| Crystal | Space group | Method | Electron density-of-states effective mass [m0] | Effective density of states in the conduction band at room temperature [cm⁻³] | Energy distance from the lowest conduction band to the next [eV] | Hole effective mass m_h* [m0] | Hole density-of-states effective mass [m0] | Hole effective density of states (Nv) at room temperature [cm⁻³] |
|---|---|---|---|---|---|---|---|---|
| Ca2GeP2 | No. 14 | r²SCAN | 1.3 | 3.5e+19 | 0.18 | 1.5 | 2.6 | 1e+20 |
| C6H10N4O8S2Zn | P-1 | r²SCAN+rVV10 | 9.9 | 7.8e+20 | 0.12 | 19 | 17 | 1.8e+21 |